First-principles data

gas-phase reaction WCl4(OiPr)2 → WCl3(OiPr)2 + Cl by PBE0-D3(BJ) -> W-Cl bond distance to the departing ligand in the reactant complex 2.360 angstrom, Wiberg-Mayer bond order to the leaving group (total) 0.75, relaxed force constant of the bond that breaks 165 N/m, sum of Bader atomic charges over the leaving ligand in the reactant -0.54 e, electronic dissociation energy with fragments kept at their geometries in the reactant 330 kJ/mol
gas-phase reaction WF5Cl → WF5 + Cl by PBE0-D3(BJ) -> W-Cl bond distance to the departing ligand in the reactant complex 2.257 angstrom, Wiberg-Mayer bond order to the leaving group (total) 1.01, relaxed force constant of the bond that breaks 290 N/m, sum of Bader atomic charges over the leaving ligand in the reactant -0.45 e, electronic dissociation energy with fragments kept at their geometries in the reactant 436 kJ/mol